Calculated properties

hexagonal BeZn$_2$STe$_2$ (P6$_3$mc), +1.5% (11-20) biaxial strain by PBEsol+D3(BJ) → calculated band gap 0.30 eV
monoclinic K$_2$PtSeS (C2/c) by DFT (r2SCAN) → mean distance from Se to its 2 nearest neighbours 2.481 Å, mean distance from S to its 2 nearest neighbours 2.384 Å